First-principles data

Crystal  Space group  System  Theory  Remark  Longitudinal speed of sound in a polycrystal [km/s]  Transverse speed of sound in a polycrystal [km/s]  Elastic Debye temperature [K]  experimental value
Rb₂PtH₆  Fm3̄m, cubic  in the unit cell of Cs₂PtH₆  DFT (PBEsol)  doubtful  2.182  1.290  158.8  -
tausonite (SrTiO₃)  -  -  PET-MAD-S 1.6 (machine-learned potential)  -  8.017  4.738  684.1  longitudinal speed of sound = 8.03 km/s (perovskite, isotropic aggregate value), transverse speed of sound = 4.778 km/s (perovskite, cubic, 298 K, Hill average of single-crystal constants, ultrasonic pulse), Debye temperature = 490 K
rock-salt InN  Fm-3m  -  BLYP  -  5.546  3.286  449.7  InN (P63mc): Debye temperature = 674 K (300 K)
Sc₃GaC  Pm3̄m, cubic  in the unit cell of Sc₃SnC  PET-MAD-S 1.6 (machine-learned potential)  -  7.065  4.580  565.7  -
B1 PbSe  -  -  RPBE  -  3.144  1.823  191.6  longitudinal speed of sound = 3200 m/s (300 K, ultrasonic pulse-echo), transverse speed of sound = 1750 m/s, or 1.75 km/s (300 K, ultrasonic pulse-echo), Debye temperature = 138 K (200 K, calorimetric)
Hf₃TaC₄  Pm3̄m, cubic  -  MACE-MPA-0 (machine-learned potential)  -  6.821  4.136  591.8  -
RbAu  Pm3̄m, cubic  -  PET-OMat-S (machine-learned potential)  -  1.861  1.073  106.5  -
CsCl-type LuAu  -  in the unit cell of YAu  PET-MAD-S 1.6 (machine-learned potential)  -  2.825  1.428  166.9  -